Calculated properties

r²SCAN predicts that tetragonal La4Ir2Pt (I-42d, #122) has an electric field gradient Vzz at Ir of -30.8 ×10²¹ V/m² and a quadrupole asymmetry parameter for iridium of 0.25.